Simulation summary

amorphous Ga-Zn mixed oxide with a molar Ga-to-Zn ratio of 2:1, Ga atom (bonded to 4 O; 3.67 Å from the defect) at an O vacancy with one H 2.2 Å away (charge -1; as H on metal; the missing O was bonded to 2 Ga and 1 Zn; the metals nearest to the vacant site are Ga at 1.2 Å, Zn at 1.9 Å, Ga at 2.4 Å, Ga at 2.7 Å and Zn at 3.1 Å) by r2SCAN (remark: such values missed their lab check; a learned potential made the glass; metals trap two of the electrons) => quadrupole coupling C_Q of ⁷¹Ga 19.1 MHz, field-gradient asymmetry η 0.52